Computed values

Crystal  Symmetry  System  Method  Result
Fe2 Si3  P3̄m1, #164  -  HSE06  average DOS within approximately ±0.4 eV of the Fermi level 0.446 states/eV per atom
Au2 Co1 In3 Ni4  Pm, #6  -  BLYP  average DOS within approximately ±0.4 eV of the Fermi level 0.874 states/eV per atom; spin polarisation in the vicinity of the Fermi level -34.90 %; max. atomic spin moment m_s 1.631 Bohr magnetons
S3 Se3 Sn4 Te2  Pm, #6  substitutional As on the S site (site 3 of 3), substitution level 1/6  HSE06+D3(BJ)  average DOS within approximately ±0.4 eV of the Fermi level 0.147 states/eV per atom
Au4 Ge3 Sr2 Zn1  P4̄m2, #115  -  MS-PBEl  average DOS within approximately ±0.4 eV of the Fermi level 0.395 states/eV per atom
LaPd5Al2  I4/mmm  -  r2SCAN+D3(BJ)-ATM+SOC  average DOS within approximately ±0.4 eV of the Fermi level 0.284 states/eV per atom
Au8 Bi1 Cu4  C2/m, #12  neutral vacant Au site (site 2 of 4), 26-atom supercell  SG4  average DOS within approximately ±0.4 eV of the Fermi level 0.368 states/eV per atom
Au4 Ca2 Ga3 Sn1  C222, #21  substitutional Cu on the Au site (site 3 of 3), substitution level 1/12  HSE12  average DOS within approximately ±0.4 eV of the Fermi level 0.303 states/eV per atom
MgZr3N4  I4/mmm  P substituting for N (next to 2 Mg and 4 Zr), 1 in 20  r2SCAN+SOC  average DOS within approximately ±0.4 eV of the Fermi level 0.214 states/eV per atom
Ag2 Mg4 Pd1  R3̄m, #166  neutral Mg-on-Pd antisite defect, 28-atom supercell  HISS  average DOS within approximately ±0.4 eV of the Fermi level 0.270 states/eV per atom
CaRuZn  C2/m  Zr substituting for Ca, 1 in 12  r²SCAN  average DOS within approximately ±0.4 eV of the Fermi level 0.627 states/eV per atom
Ir3 Y2 Zn1  R3̄m, #166  neutral vacant Y site, 24-atom supercell  r²SCAN  average DOS within approximately ±0.4 eV of the Fermi level 0.726 states/eV per atom
MgZr2As2  P4/mbm  Sc substituting for Zr, 1 in 12  HSE06  average DOS within approximately ±0.4 eV of the Fermi level 0.299 states/eV per atom
Co2 Ge4 Nb1 Ni2 W3  Pm, #6  -  LDA  average DOS within approximately ±0.4 eV of the Fermi level 0.641 states/eV per atom
Ge4 Ni3 Pd4 V1  Amm2, #38  neutral vacant Pd site (next to 5 Ge, 3 Ni, 4 Pd and 1 V), 36-atom supercell  r²SCAN  average DOS within approximately ±0.4 eV of the Fermi level 0.466 states/eV per atom; spin polarisation in the vicinity of the Fermi level -4.59 %; total spin magnetic moment of the cell 8.999 Bohr magnetons; max. atomic spin moment m_s 1.898 Bohr magnetons
N4 Ta1 Ti2 Zr1  P2/m, #10  substitutional C on the N site (next to 2 Ta, 3 Ti and 1 Zr), substitution level 1/16  BEEF-vdW  average DOS within approximately ±0.4 eV of the Fermi level 0.400 states/eV per atom
S2 Sb6 Se2 Te5  P1̄, #2  neutral Sb-on-Se antisite defect, 30-atom supercell  rVV10  average DOS within approximately ±0.4 eV of the Fermi level 0.313 states/eV per atom